Computed values

Calculations on the N_O–Si_Al center in alpha-Al2O3 (in its lowest form at each charge) with HSE06 (remark: not checked against measurements) yield an Ω_rel at q = 0 of -0.9 Å³, a slope of the defect formation energy versus biaxial strain in the (001) plane (tensile positive) for charge state 0 of 22 meV/%, a dE_f/dε for uniaxial stress ∥ [100] (ε > 0 in tension, q = 0, min. over orientations) of -1 meV/% and a maximum ∂E_form/∂ε over orientations, uniaxial tension along [100] with lateral relaxation, charge state 0 of 21 meV/%.
With RPBE, we obtain for Cu_Zr in rock-salt ZrN (Fm-3m) (remark: not checked against measurements) a defect relaxation volume of -1.0 Å³, a strain derivative of the formation energy under tensile biaxial strain in the (001) plane of 22 meV/% and a dE_f/dε (uniaxial stress ∥ [100], tensile ε > 0) of 9 meV/%.
Calculations on S on O's site next to a vacancy of Hf in monoclinic HfO2 (P21/c) (in its lowest form at each charge) with HSE06 (remark: an unsure charge correction; not checked against measurements) yield a relaxation volume ΔV_rel of the -4 charge state, Fermi energy at the valence band edge of 8.9 Å³ and a relaxation volume (charge state -4, electron reservoir at the CBM) of 8.7 Å³.
Calculations on the Al_Y–V_O center in bixbyite Y2O3 (in its lowest form at each charge) with r2SCAN (remark: not checked against measurements) yield a relaxation volume ΔV_rel of the +2 charge state, Fermi energy at the valence band edge of -12.2 Å³, a relaxation volume (charge state +2, electron reservoir at the CBM) of -3.5 Å³, a minimum dE_f/dε over defect orientations for biaxial tensile strain in the (001) plane, q = +2, EF at the VBM of 108 meV/%, a maximum dE_f/dε over defect orientations for biaxial tensile strain in the (001) plane, q = +2, EF at the VBM of 117 meV/%, a strain derivative of the defect formation energy for uniaxial stress along [110] (tensile strain positive), charge state +2, EF at the VBM, minimum over defect orientations of 3 meV/% and an upper limit over orientations of the formation energy vs. tensile strain slope, uniaxial stress along [110], charge +2, Fermi energy at the valence band edge of 91 meV/%.
Calculations on the B_Al–Y_Al center in wurtzite AlN (in its lowest form at each charge) with HSE06 (remark: not checked against measurements) yield an Ω_rel at q = 0 of 5.6 Å³, a slope of the defect formation energy versus biaxial strain in the (001) plane (tensile positive) for charge state 0 of -249 meV/%, a dE_f/dε for uniaxial stress ∥ [100] (ε > 0 in tension, q = 0, min. over orientations) of -137 meV/% and a maximum ∂E_form/∂ε over orientations, uniaxial tension along [100] with lateral relaxation, charge state 0 of 9 meV/%.
With DD-r²SCAN, we obtain for the N_O–Y_Zr center in ZrSiO4 (I41/amd) (in its lowest form at each charge) (remark: the pair may not be bound; not checked against measurements) a relaxation volume ΔV_rel of the -2 charge state, Fermi energy at the valence band edge of 12.3 Å³, a relaxation volume (charge state -2, electron reservoir at the CBM) of 3.7 Å³, a linear strain dependence of the formation energy under in-plane biaxial tension on (001), defect charge -2, Fermi level pinned at the valence band edge of -199 meV/%, a strain derivative of the defect formation energy for uniaxial stress along [100] (tensile strain positive), charge state -2, EF at the VBM, minimum over defect orientations of -98 meV/% and an upper limit over orientations of the formation energy vs. tensile strain slope, uniaxial stress along [100], charge -2, Fermi energy at the valence band edge of -92 meV/%.
Calculations on the Al_Si–B_Si center in Si2N2O (Cmc21) (in its lowest form at each charge) with r2SCAN (remark: not checked against measurements) yield a relaxation volume ΔV_rel of the +1 charge state, Fermi energy at the valence band edge of -4.4 Å³ and a relaxation volume (charge state +1, electron reservoir at the CBM) of 6.2 Å³.
With HSE06, we obtain for the Te_Si–Cl_i center in diamond cubic Si (in its lowest form at each charge) a relaxation volume ΔV_rel of the +1 charge state, Fermi energy at the valence band edge of 31.1 Å³, a relaxation volume (charge state +1, electron reservoir at the CBM) of 28.2 Å³, a minimum dE_f/dε over defect orientations for biaxial tensile strain in the (001) plane, q = +1, EF at the VBM of -266 meV/%, a maximum dE_f/dε over defect orientations for biaxial tensile strain in the (001) plane, q = +1, EF at the VBM of -219 meV/%, a strain derivative of the defect formation energy for uniaxial stress along [110] (tensile strain positive), charge state +1, EF at the VBM, minimum over defect orientations of -223 meV/% and an upper limit over orientations of the formation energy vs. tensile strain slope, uniaxial stress along [110], charge +1, Fermi energy at the valence band edge of -25 meV/%.
Calculations on Ga on Si's site next to S on O's site in α-quartz SiO2 (P3221) (in its lowest form at each charge) with r2SCAN (remark: depends on the cell's size; not checked against measurements) yield a relaxation volume ΔV_rel of the +1 charge state, Fermi energy at the valence band edge of -2.9 Å³, a relaxation volume (charge state +1, electron reservoir at the CBM) of 12.0 Å³, a linear strain dependence of the formation energy under in-plane biaxial tension on (001), defect charge +1, Fermi level pinned at the valence band edge of -40 meV/%, a strain derivative of the defect formation energy for uniaxial stress along [100] (tensile strain positive), charge state +1, EF at the VBM, minimum over defect orientations of -81 meV/% and an upper limit over orientations of the formation energy vs. tensile strain slope, uniaxial stress along [100], charge +1, Fermi energy at the valence band edge of 18 meV/%.
With r2SCAN, we obtain for the P_Si–Si_Hf center in hafnon (HfSiO4) (in its lowest form at each charge) (remark: not checked against measurements) a relaxation volume ΔV_rel of the -1 charge state, Fermi energy at the valence band edge of 7.4 Å³, a relaxation volume (charge state -1, electron reservoir at the CBM) of 3.5 Å³, a linear strain dependence of the formation energy under in-plane biaxial tension on (001), defect charge -1, Fermi level pinned at the valence band edge of -166 meV/%, a strain derivative of the defect formation energy for uniaxial stress along [100] (tensile strain positive), charge state -1, EF at the VBM, minimum over defect orientations of -83 meV/% and an upper limit over orientations of the formation energy vs. tensile strain slope, uniaxial stress along [100], charge -1, Fermi energy at the valence band edge of -74 meV/%.
Calculations on Al on Zn's site next to a vacancy of S in zinc-blende ZnS (F-43m) (in its lowest form at each charge) with DD-r²SCAN (remark: not checked against measurements) yield a relaxation volume ΔV_rel of the -1 charge state, Fermi energy at the valence band edge of -18.1 Å³, a relaxation volume (charge state -1, electron reservoir at the CBM) of -28.0 Å³, a minimum dE_f/dε over defect orientations for biaxial tensile strain in the (001) plane, q = -1, EF at the VBM of 18 meV/%, a maximum dE_f/dε over defect orientations for biaxial tensile strain in the (001) plane, q = -1, EF at the VBM of 181 meV/%, a strain derivative of the defect formation energy for uniaxial stress along [110] (tensile strain positive), charge state -1, EF at the VBM, minimum over defect orientations of -15 meV/% and an upper limit over orientations of the formation energy vs. tensile strain slope, uniaxial stress along [110], charge -1, Fermi energy at the valence band edge of 97 meV/%.
Calculations on Ni_i in wurtzite BeO (P63mc) (in the lowest form on its migration path) with r2SCAN (remark: a rival form or path lies close; not checked against measurements) yield an Ω_rel at q = 0 of 17.2 Å³.
Calculations on the Mg_B–V_N center in zinc-blende BN (in its lowest form at each charge) with DD-r²SCAN (remark: not checked against measurements) yield a relaxation volume ΔV_rel of the +1 charge state, Fermi energy at the valence band edge of 7.6 Å³, a relaxation volume (charge state +1, electron reservoir at the CBM) of 8.2 Å³, a linear strain dependence of the formation energy under in-plane biaxial tension on (001), defect charge +1, Fermi level pinned at the valence band edge of -306 meV/%, a strain derivative of the defect formation energy for uniaxial stress along [110] (tensile strain positive), charge state +1, EF at the VBM, minimum over defect orientations of -191 meV/% and an upper limit over orientations of the formation energy vs. tensile strain slope, uniaxial stress along [110], charge +1, Fermi energy at the valence band edge of -117 meV/%.
With HSE06, we obtain for interstitial vanadium (V, which isn't a vacancy) in zinc-blende GaAs (F-43m) (in the lowest form on its migration path) (remark: the same calculation in r2SCAN missed its lab check) a relaxation volume ΔV_rel of the +2 charge state, Fermi energy at the valence band edge of 13.1 Å³ and a relaxation volume (charge state +2, electron reservoir at the CBM) of 50.6 Å³.
Calculations on S on C's site next to Sc on Si's site in 4H-SiC (P63mc) (in its lowest form at each charge) with r2SCAN (remark: not checked against measurements) yield a relaxation volume ΔV_rel of the +1 charge state, Fermi energy at the valence band edge of 18.3 Å³, a relaxation volume (charge state +1, electron reservoir at the CBM) of 18.6 Å³, a linear strain dependence of the formation energy under in-plane biaxial tension on (001), defect charge +1, Fermi level pinned at the valence band edge of -661 meV/% and a strain sensitivity of the charged-state formation energy at the VBM, q = +1, uniaxial tensile stress along [100], signed per unit tensile strain of -264 meV/%.
With r2SCAN, we obtain for Ge on La's site next to Hf on La's site in hexagonal La2O3 (P-3m1) (in its lowest form at each charge) (remark: not checked against measurements) a relaxation volume ΔV_rel of the +2 charge state, Fermi energy at the valence band edge of -5.9 Å³, a relaxation volume (charge state +2, electron reservoir at the CBM) of -5.3 Å³, a linear strain dependence of the formation energy under in-plane biaxial tension on (001), defect charge +2, Fermi level pinned at the valence band edge of 426 meV/%, a strain derivative of the defect formation energy for uniaxial stress along [100] (tensile strain positive), charge state +2, EF at the VBM, minimum over defect orientations of 80 meV/% and an upper limit over orientations of the formation energy vs. tensile strain slope, uniaxial stress along [100], charge +2, Fermi energy at the valence band edge of 82 meV/%.
Calculations on Rh_In in cubic InP (F-43m) (in its lowest form at each charge) with DD-r²SCAN (remark: the spin is unsure) yield an Ω_rel at q = 0 of -16.0 Å³, a (dE_f/dε_∥)_min over orientations, (001) biaxial strain, tension positive, q = 0 of -3 meV/%, a maximum dE_f/dε over defect orientations for biaxial tensile strain in the (001) plane, charge state 0 of 99 meV/%, a dE_f/dε for uniaxial stress ∥ [110] (ε > 0 in tension, q = 0, min. over orientations) of -2 meV/% and a maximum ∂E_form/∂ε over orientations, uniaxial tension along [110] with lateral relaxation, charge state 0 of 49 meV/%.
Calculations on the Ti_Si–H_i center in beta-Si3N4 (P63/m) (in its lowest form at each charge) with HSE06 (remark: not checked against measurements) yield a relaxation volume ΔV_rel of the +1 charge state, Fermi energy at the valence band edge of 8.8 Å³, a relaxation volume (charge state +1, electron reservoir at the CBM) of 11.0 Å³, a linear strain dependence of the formation energy under in-plane biaxial tension on (001), defect charge +1, Fermi level pinned at the valence band edge of -207 meV/%, a strain derivative of the defect formation energy for uniaxial stress along [100] (tensile strain positive), charge state +1, EF at the VBM, minimum over defect orientations of -86 meV/% and an upper limit over orientations of the formation energy vs. tensile strain slope, uniaxial stress along [100], charge +1, Fermi energy at the valence band edge of -44 meV/%.
With DD-r²SCAN, we obtain for Ge on Al's site next to a vacancy of Al in zinc-blende AlAs (F-43m) (in the lowest form on its migration path) (remark: not checked against measurements) a relaxation volume ΔV_rel of the -2 charge state, Fermi energy at the valence band edge of -10.6 Å³ and a relaxation volume (charge state -2, electron reservoir at the CBM) of -4.8 Å³.
Calculations on the C_O–Y_Zr center in monoclinic ZrO2 (in its lowest form at each charge) with DD-r²SCAN (remark: not checked against measurements) yield a relaxation volume ΔV_rel of the +2 charge state, Fermi energy at the valence band edge of 1.9 Å³ and a relaxation volume (charge state +2, electron reservoir at the CBM) of 2.5 Å³.
Calculations on diffusion of interstitial sulfur in nickel silicide Ni2Si (Pnma) (at the highest saddle for diffusion within the (001) plane, S next to 4 Ni and 2 Si, host Si displaced off the lattice sites) with r2SCAN (remark: rough, from a coarse k-mesh) yield a defect relaxation volume of 23.2 Å³.
With r2SCAN, we obtain for diffusion of interstitial oxygen in molybdenum nitride MoN (Pnma) (at rest O takes a site of N and pushes that atom out, at the highest saddle for diffusion along [010], O next to 2 Mo and 2 N) (remark: rough, from a coarse k-mesh) a defect relaxation volume of 14.9 Å³.
With DD-r²SCAN, we obtain for the Ca_Ga–Fe_Ga center in beta-Ga2O3 (C2/m) (in its lowest form at each charge) (remark: not checked against measurements) an Ω_rel at q = 0 of 11.2 Å³.
Calculations on the Sb_Sn–V_O center in rutile SnO2 (in its lowest form at each charge) with DD-r²SCAN (remark: not checked against measurements) yield a relaxation volume ΔV_rel of the +1 charge state, Fermi energy at the valence band edge of 0.1 Å³, a relaxation volume (charge state +1, electron reservoir at the CBM) of 8.7 Å³, a linear strain dependence of the formation energy under in-plane biaxial tension on (001), defect charge +1, Fermi level pinned at the valence band edge of -31 meV/% and a strain sensitivity of the charged-state formation energy at the VBM, q = +1, uniaxial tensile stress along [100], signed per unit tensile strain of -6 meV/%.
Calculations on Bi_B in cubic BAs (in its lowest form at each charge) with HSEsol (remark: not checked against measurements) yield a relaxation volume ΔV_rel of the +2 charge state, Fermi energy at the valence band edge of 27.6 Å³, a relaxation volume (charge state +2, electron reservoir at the CBM) of 25.6 Å³, a linear strain dependence of the formation energy under in-plane biaxial tension on (001), defect charge +2, Fermi level pinned at the valence band edge of -391 meV/% and a strain sensitivity of the charged-state formation energy at the VBM, q = +2, uniaxial tensile stress along [110], signed per unit tensile strain of -191 meV/%.
Calculations on Nb_Zn in zincite (ZnO) (in its lowest form at each charge) with DD-r²SCAN (remark: not checked against measurements) yield a relaxation volume ΔV_rel of the +3 charge state, Fermi energy at the valence band edge of 18.3 Å³, a relaxation volume (charge state +3, electron reservoir at the CBM) of 25.7 Å³, a linear strain dependence of the formation energy under in-plane biaxial tension on (001), defect charge +3, Fermi level pinned at the valence band edge of -280 meV/% and a strain sensitivity of the charged-state formation energy at the VBM, q = +3, uniaxial tensile stress along [100], signed per unit tensile strain of -77 meV/%.
With DD-r²SCAN, we obtain for the Mg_C–Si_C center in C (Fd-3m) (in its lowest form at each charge) an Ω_rel at q = 0 of 15.1 Å³, a slope of the defect formation energy versus biaxial strain in the (001) plane (tensile positive) for charge state 0 of -788 meV/%, a dE_f/dε for uniaxial stress ∥ [110] (ε > 0 in tension, q = 0, min. over orientations) of -561 meV/% and a maximum ∂E_form/∂ε over orientations, uniaxial tension along [110] with lateral relaxation, charge state 0 of -220 meV/%.
Calculations on the In_Ga–Ga_i center in hexagonal GaN (in its lowest form at each charge) with DD-r²SCAN (remark: not checked against measurements) yield a relaxation volume ΔV_rel of the +1 charge state, Fermi energy at the valence band edge of 26.2 Å³, a relaxation volume (charge state +1, electron reservoir at the CBM) of 32.3 Å³, a linear strain dependence of the formation energy under in-plane biaxial tension on (001), defect charge +1, Fermi level pinned at the valence band edge of -320 meV/%, a strain derivative of the defect formation energy for uniaxial stress along [100] (tensile strain positive), charge state +1, EF at the VBM, minimum over defect orientations of -160 meV/% and an upper limit over orientations of the formation energy vs. tensile strain slope, uniaxial stress along [100], charge +1, Fermi energy at the valence band edge of -73 meV/%.